formula & system & functional & remark & result \\
\hline
gas-phase addition reaction of WOCl4 with CH3OH giving W(CH3O)(OH)Cl4 & - & transition-state theory with Eckart tunneling on ωB97M-V//ωB97X-D3(BJ) (ωB97X-V for some structures) & not checked against measurements; may be far slower at low pressure & log10 of the reaction probability per collision (100 °C, high-pressure limit) -14.3; log10 of the reaction probability per collision (200 °C, high-pressure limit) -12.5; log10 of the reaction probability per collision (300 °C, high-pressure limit) -11.2; log10 of the reaction probability per collision (400 °C, high-pressure limit) -10.3 \\
the gas-phase silylation Nb(N(CH3)2)5 + SiH4 → Nb(N(CH3)2)4(SiH3) + HN(CH3)2 & - & transition-state theory with Eckart tunneling on ωB97M-V//ωB97X-D3(BJ) & not checked against measurements & log10 of the reaction probability per collision (100 °C, high-pressure limit) -22.3; log10 of the reaction probability per collision (200 °C, high-pressure limit) -18.6; log10 of the reaction probability per collision (300 °C, high-pressure limit) -16.2; log10 of the reaction probability per collision (400 °C, high-pressure limit) -14.4 \\
TiN(100) (clean surface) & reaction [C5H4N]* + Ru(EtCp)2 → EtCp* + [C5H4N]Ru(EtCp)* (Ru(EtCp)2 = bis(ethylcyclopentadienyl)ruthenium) at a full inhibitor layer of pyridine (bound by pyridine → C5H4N* + ½ H2; 4.5 per nm²), less one molecule per cell,, 1.78 nm² supercell, gas pressure 10 Pa & transition-state theory on optB88-vdW//r2SCAN+rVV10 & not checked against measurements; a structure isn't fully relaxed; from a constrained structure, not a true saddle; with estimated vibrations & log10 of the reaction probability per collision (250 °C) -53.9 \\
bare tungsten(110) & reaction WCl5 → WCl4* + Cl*, 1.13 nm² supercell, gas pressure 10 Pa & transition-state theory on optB88-vdW//r2SCAN+rVV10 & r2SCAN+rVV10 missed its lab check on sticking probabilities; a lower, reacted state exists; an upper limit; no saddle was found & log10 of the reaction probability per collision (250 °C) 0.0 \\